First-principles data

Formula  Space group  Functional  E_form [eV per atom]
La6RuTe5  #12  r2SCAN+rVV10  -1.6